The reaction O-[C3H7Cl2Si]* + HfCl4 → O-HfCl3* + [C3H7Cl2Si]Cl* at a full inhibitor layer of trichloro(propyl)silane (bound by Si(nPr)Cl3 + H* → SiC3H7Cl2* + HCl; 2.5 per nm²), less one molecule per cell, on amorphous HfO2 with 6.7 OH per nm² (1.19 nm² cell) was studied in r2SCAN+rVV10 (remark: an unconfirmed saddle; one patch of a glass that a learned potential made), where its reacting Si-Cl distance at the transition state equals 2.18 Å, its reacting Hf-O distance at the transition state equals 1.92 Å, its reacting Si-O distance at the transition state equals 2.45 Å and its reacting Hf-Cl distance at the transition state equals 3.68 Å.

Within r2SCAN+rVV10, the reaction O-[C3H9Si]* + MoCl5 → O-MoCl4* + [C3H9Si]Cl at a full inhibitor layer of (dimethylamino)trimethylsilane (bound by SiMe3(NMe2) + H* → SiC3H9* + C2H7N; 2.5 per nm²) on α-cristobalite SiO2(101) with 4.9 Q³ silanols per nm² (A = 1.63 nm² per cell) is found to have a reacting Si-Cl distance at the transition state of 2.75 Å, a reacting Mo-O distance at the transition state of 2.07 Å, a reacting Si-O distance at the transition state of 2.33 Å and a reacting Mo-Cl distance at the transition state of 2.36 Å.